## AgAl (C2/m), neutral O interstitial, 24-atom cell
hybrid DFT (HSE06) results
density of states within about 0.4 eV of the Fermi level: 0.214 states/eV per atom